Calculated properties

r2SCAN meta-GGA gives ZrHfMg2N4 (space group No. 10) (for T = 600 K) a frequency at 50% cumulative lattice thermal conductivity of 86 cm⁻¹ and a frequency at 90% cumulative lattice thermal conductivity of 352 cm⁻¹.